| formula | system | theory | remark | result |
|---|---|---|---|---|
| amorphous SiO₂ with adsorbed O-Co(C₅H₅)* (OH density 4.1 per nm²) from the reaction of cobaltocene (CoCp2) with O-H* that releases cyclopentadiene | reaction Co(C5H5)* + H2 → CoH* + CpH, 1.45 nm² supercell | r2SCAN+rVV10 | one patch of a glass that a learned potential made; the precursor's own reaction is doubtful; the slab has a lower form | d_TS(H–C) of the bond formed in the reaction 1.48 angstrom; d_TS(Co–H) of the bond formed in the reaction 1.46 angstrom; transition-state distance of the cleaved H-H bond 1.92 angstrom; Co-C interatomic distance at the TS geometry (min. of 5 bonds broken in the reaction) 2.03 angstrom; longest cobalt–carbon distance in the transition state among the 5 such bonds broken in the reaction 2.14 angstrom; lower bound on the imaginary frequency along the reaction coordinate at the transition state 658 cm-1 |
| amorphous HfO2 with 6.7 F per nm² | reaction [C4H9S]* + Ru(tmm)(CO)3 → [C4H9S]Ru(tmm)(CO)2* + CO (Ru(tmm)(CO)3 = tricarbonyl(trimethylenemethane)ruthenium) at a full inhibitor layer of butanethiol (bound by BuSH + F* → C4H9S* + HF; 4.2 per nm²), 1.19 nm² cell | r2SCAN+rVV10 | an unconfirmed saddle; one patch of a glass that a learned potential made; the slab has a lower form | reacting Ru-S distance at the transition state 3.16 angstrom; reacting Ru-C distance at the transition state 2.91 angstrom |
| clean (110) facet of W | reaction [C4H9S]* + Mo(NtBu)2(NMe2)2 → NMe2* + [C4H9S]Mo(NtBu)2(NMe2) (Mo(NtBu)2(NMe2)2 = bis(tert-butylimido)bis(dimethylamido)molybdenum) at a full inhibitor layer of butanethiol (bound by BuSH → C4H9S* + ½ H2; 6.1 per nm²), less one molecule per cell,, 1.48 nm² supercell | optB88-vdW//r2SCAN+rVV10 | not checked against measurements; from a constrained structure, not a true saddle; the reference layer relaxed to a lower form | TS energy relative to separated reactants 6.52 eV; activation energy E_a referenced to the adsorbed state 7.57 eV |
| clean TiN(100) | reaction MoCl5 → MoCl4* + Cl* at a full inhibitor layer of iodoethane (bound by EtI → C2H5* + I*; 1.7 per nm²), 1.78 nm² periodic slab, gas held at 10 Pa | transition-state theory on optB88-vdW//r2SCAN+rVV10 | not checked against measurements; its electronic state is in doubt; the inhibitors move aside, over an unknown barrier; the product can fall back, so it assumes a further step that takes 1 s; with estimated vibrations | log10(net TOF / s⁻¹) at 250 °C, without competing reactions -1.6; log10(net TOF / s⁻¹) at 400 °C, without competing reactions -1.1; log10(net TOF / s⁻¹) at 550 °C, without competing reactions -0.8 |
| bare Ru(0001) | reaction [C6H6N]* + HfCp2Me2 → Me* + [C6H6N]Hf(C5H5)2Me* (HfCp2Me2 = bis(cyclopentadienyl)dimethylhafnium) at a full inhibitor layer of aniline (bound by aniline → C6H6N* + ½ H2; 1.9 per nm²), less one molecule per cell,, 1.57 nm² cell, gas at 10 Pa | transition-state theory on rev-vdW-DF2//r2SCAN+rVV10 | not checked against measurements; from a constrained structure, not a true saddle; the product can fall back, so it assumes a further step that takes 1 s; with estimated vibrations | log10(net TOF / s⁻¹) at 150 °C, without competing reactions 3.0; log10(net TOF / s⁻¹) at 250 °C, without competing reactions 1.2; log10(net TOF / s⁻¹) at 350 °C, without competing reactions -1.3 |
| clean (111) facet of Cu | (2,4-dimethylpentadienyl)(ethylcyclopentadienyl)ruthenium adsorbed on a full inhibitor layer of acetic acid (bound by AcOH → C2H3O2* + ½ H2; 6.7 per nm²), less one molecule per cell,, 1.48 nm² periodic slab, gas held at 10 Pa | transition-state theory on r2SCAN+rVV10 | not checked against measurements; with estimated vibrations | log10(θ) at adsorption-desorption equilibrium for the intact molecule, 250 °C, reactions ignored -8.5 |